Within r2SCAN+rVV10, the (211) surface of antipolar orthorhombic (Pbca) ZrO2 (long axis a, with water at a chemical potential of -1.5 eV from a free molecule's energy at 0 K, lowest termination found) (remark: not checked against measurements) is found to have a water coverage of 4.4 H2O per nm².